Computed values

| Crystal | Space group | System | Method | Remark | Work function φ [eV] |
|---|---|---|---|---|---|
| NiSi | - | (001) film, about 8 Å thick, with Co for the outermost Ni | MGGAC | - | 4.72 |
| Ni₂CuAl (100) | I4̄m2 | 3.6 Å film | optB88-vdW | doubtful | 4.47 |
| CaMgBi | - | (100) film, about 9 Å thick (on the ordered crystal's own axes), with Ba for the outermost Ca | PBEsol | - | 3.15 |
| Sc₅PS₄ (010) | Immm | 10.3 Å film | r2SCAN | - | 2.76 |
| InSn (112̄0) | P6̄m2 | 19.4 Å film | PBEsol | doubtful: the cells may differ in a second way, such as a distortion that only some of them made, so their differences needn't come from the stated change | 4.00 |
| CaRh₂GaSi (100) | I4mm | 8.2 Å film | PBEsol | - | 4.20 |
| TaSn₂ (112̄0) | P6₂22 | 6.2 Å film | PBEsol | - | 4.23 |
| BaAuAl₂Ge (100) | I4mm | 6.6 Å film | r2SCAN | - | 3.49 |
| tungsten semicarbide | - | film with its surfaces parallel to the (112̄0) planes, about 10 Å thick, with Mo for the outermost W | r2SCAN | - | 3.47 |
| TaAu (101) | P4/mmm | 11.8 Å film | rMS-RPBEl | - | 4.53 |
| CaLaZn | I4mm | (100) surface, 3.6 Å film | r2SCAN | - | 2.85 |
| IrO2 | P42/mnm | (100) surface, 11.2 Å film | LDA | - | 6.38 |
| ZrIn₂ (001) | I4₁/amd | 20.3 Å film | MVS | - | 3.87 |
| WRh2 | I41/amd | (001) surface, 17.2 Å film | r²SCAN+SOC | - | 4.97 |
| LaAu₂In (101̄0) | P6₃/mmc | 12.5 Å film | AM05 | - | 3.18 |
| TmCo2Ge2 | I4/mmm | (100) surface, 3.9 Å film | SOGGA | - | 4.16 |
| NiPt | - | film with its surfaces parallel to the (001) planes, about 8 Å thick, with Co for the outermost Ni | r2SCAN | - | 5.21 |
| TiRh₂Al (100) | I4/mmm | 6.2 Å film | LDA | - | 4.43 |
| Ti2Co3Si | P63/mmc | (10-10) surface, 8.3 Å film | r²SCAN+rVV10 | - | 4.27 |
| Ba₈ZnGa₂ (110) | C2/m | 11.0 Å film | r2SCAN | - | 2.23 |
| SrLa₅Ag₆ (100) | Cmmm | 8.0 Å film | HSE12s | - | 2.87 |
| ZrAgAl (112̄0) | P6₃/mmc | 4.5 Å film | rev-vdW-DF2 | - | 4.51 |
| TiV | P4/nmm | (001) surface, 19.3 Å film | PBEsol | - | 3.55 |
| V₂Te₃ | - | Bi_Te (site 1 of 3) in a sheet, 8.33% Bi | PBEsol | doubtful | 4.52 |